Computed values

TaNb2N3 (11-20) [P-6m2], 7.3 Å film | r2SCAN | vacuum work function: 4.29 eV
WRuN (100) [P4/nmm], 5.7 Å film | vdW-DF-C09 (remark: doubtful: the cells may differ in a second way, such as a distortion that only some of them made, so their differences needn't come from the stated change) | vacuum work function: 4.91 eV
CoB (cobalt monoboride) [Pnma], (001) face, 3.9 Å film | LDA | vacuum work function: 5.54 eV
half-Heusler NiMnSb (110), 10.3 Å film | LDA | vacuum work function: 4.55 eV